At the HSE level, chromium incorporated on the gallium sublattice (CrGa) in InGaZnO₄ in P2/m (Ga and Zn ordered in rows, charge +1, spin 1, about Cs symmetry, nucleus: O with 1 Cr at 1.90 Å and 3 In at 2.23 to 2.27 Å, 1.9 Å from the atom with the most spin) shows a smallest-magnitude principal value of the ¹⁷O hyperfine tensor of -0.32 MHz, a ¹⁷O A-tensor eigenvalue of intermediate magnitude of 0.63 MHz, a principal component of A(¹⁷O) with the largest absolute value of 6.80 MHz and a core spin-polarisation contribution to A_iso(¹⁷O) of 0.57 MHz.

At the rev-vdW-DF2 level, the O₂* → 2 O* step over Rh(111) with ethylcyclopentadienyl (EtCp) preadsorbed at 1.9 ligands/nm² (1.57 nm² of surface per periodic cell) (remark: not checked against measurements) shows a ΔEr (each adsorbed species calculated separately) of -2.36 eV.

At the HSE06-D3(BJ)//r2SCAN+rVV10 level, the reaction PH3 → PH2* + H* (opening one of the surface's Si-Ge bonds) on dimerized (100) face of Si₀.₅Ge₀.₅ (2×1 reconstruction, every dimer atom singly H-terminated) (cell footprint 1.22 nm²) (remark: not checked against measurements; one random arrangement of the alloy) shows an energy change of reaction from isolated reactants to adsorbed products of -0.34 eV.

According to r²SCAN, polar orthorhombic (Pca21) ZrO2 with Gd on 6.25% of the cation sites and compensating vacancies on 1.56% of the O sites ((111) film at -1% biaxial strain, one quasi-random Zr30Gd2O63 cell, single domain, axis 1 the long one and 3 along the polarization as counted from fluorite) (remark: not checked against measurements) has a second-order elastic constant C11 of 355 GPa, a second-order elastic constant C22 of 385 GPa, a second-order elastic constant C33 of 392 GPa, a second-order elastic constant C23 of 137 GPa, a second-order elastic constant C13 of 120 GPa and a second-order elastic constant C12 of 151 GPa.

According to ωB97X-D3(BJ), gaseous RuI4⁻ (sextet, anion of: ruthenium tetraiodide) (remark: a ground state's spin is unsure) has a distance from central Ru to ligand I of 2.612 Å, a smallest angle subtended at ruthenium by two bonded iodine atoms of 109 deg and a largest I–Ru–I bond angle of 110 deg.

At the optB88-vdW//rev-vdW-DF2 level, the cleavage of adsorbed CNH₂ into NH₂* and C* at the PtSi(011) surface terminated by Si atoms (Miller indices for b < a < c) (remark: the same calculation in rev-vdW-DF2 missed its lab check; the surface itself rearranges; a much lower path may exist) shows an Ea from the adsorbed reactant of 1.70 eV.

At the r²SCAN level, N on O's site in amorphous In-Ga-Zn oxide (In:Ga:Zn = 10:1:1) (at an O site originally bonded to In at 2.07 Å, In at 2.10 Å, In at 2.16 Å) (remark: a learned potential made the glass; not checked against measurements, and a related check on crystals missed; a single hole may be bound too weakly; one site in one model) shows a donor ionization energy (0/+) of 0.74 eV and a (0/+) charge transition level above the VBM of 0.36 eV.

According to r2SCAN+rVV10//rev-vdW-DF2, SiH₃Cl on Mo(110) (remark: the same calculation in rev-vdW-DF2 missed its lab check; some starts fell apart, so it may be short-lived) has a binding energy to the surface (negative if bound) of -2.84 eV and a formation energy relative to SiH₄(g), HCl(g) and H₂(g) of -3.63 eV.